Simulation summary

crystal; space group; system; functional; remark; result
Au3GeSb; #2; -; DFT-r2SCAN; "doubtful; without LO-TO splitting"; ω_max(Γ) 189 cm⁻¹
GaAl5P5As; #156; neutral phosphorus-site vacancy (site 5 of 5), supercell size: 48 atoms; DFT-r2SCAN; -; "average nearest-neighbor outward relaxation at the defect site -0.166 angstrom; max. displacement of host atoms 0.485 angstrom"
Rb2AgPS4; #2; (100) face, film 11.5 angstroms in thickness; PET-OMAD-S (machine-learned potential); -; surface energy 0.2 J/m²
Sc6RuCo; #139; (100) face, film 11.1 angstroms in thickness; DFT-HSE06; -; "N(E) within ~0.2 eV of E_F 0.496 states/eV per atom; degree of spin polarisation around E_F 48.99 %; largest single-site spin moment (m_max) 1.657 Bohr magnetons"
Zr6Ti3VAg2; #107; -; DFT (LDA); -; "N(E) within ~0.4 eV of E_F 1.212 states/eV per atom; largest single-site spin moment (m_max) 0.000 Bohr magnetons"
In5P4Sb; Imm2; (010) surface, 10.6 Å film; DFT (LDA); -; theoretical E_g (direct) 0.347 eV
Rb2NbSeCl5; #107; neutral niobium-site vacancy, supercell size: 36 atoms; DFT-r2SCAN; -; "total spin magnetic moment of the cell 0.999 Bohr magnetons; largest single-site spin moment (m_max) 0.374 Bohr magnetons"
Fe3Sn2Ge; #191; substitutional arsenic on the germanium site, on 1 of 6 sublattice sites; DFT-r2SCAN; not the ground state; "lattice parameter a 5.126 angstrom; lattice parameter c 4.582 angstrom; average distance from the dopant site to its 6 nearest neighbors 2.569 angstrom; volume change per atom 0.478 %"
CsRbZn2P2; #164; substitutional barium on the cesium site, on 1 of 4 sublattice sites; DFT-PBEsol; -; substitutional energy -0.4 eV
wurtzite boron phosphide; -; (10-10) face, film 16.5 angstroms in thickness; HSE06@PBE; -; VBM depth below vacuum 5.3 eV
CaSi2O5; P-1; In substituting for Si (site 5 of 5), 1 in 8; DFT-HSE06; -; "theoretical largest eigenvalue gap in the neighborhood of the Fermi level 2.971 eV; theoretical energy separation between the highest filled and lowest empty states 2.479 eV; total spin magnetic moment of the cell 1 Bohr magnetons; largest single-site spin moment (m_max) 0.573 Bohr magnetons"
Rh4Zn3Sb; #139; (100) face, film 10.8 angstroms in thickness; DFT (LDA); doubtful: it includes the strain energy of another functional's geometry; surface energy 2.0 J/m²
TaSe2 (tantalum diselenide); -; substitutional niobium on the tantalum site in a sheet, on 1 of 12 sublattice sites; HSEsol; doubtful: this k-mesh is coarse for a metal; vacuum work function 5.6 eV
Ga2TaSbO8; Cmmm; Sn substituting for Ga, 1 in 8; MS1; doubtful: the moment doesn't fit the electron count, so bands are partly filled on this k-mesh; "total spin magnetic moment of the cell 0.555 Bohr magnetons; largest single-site spin moment (m_max) 0.096 Bohr magnetons"
SiSn; #8; substitutional gallium on the tin site (next to 4 Si), with 12.5% gallium; BLYP; -; N(E) within ~0.4 eV of E_F 0.158 states/eV per atom
MgBiS2Br; #12; (100) face, film 12.6 angstroms in thickness; DFT-r2SCAN; -; electron affinity χ 3.9 eV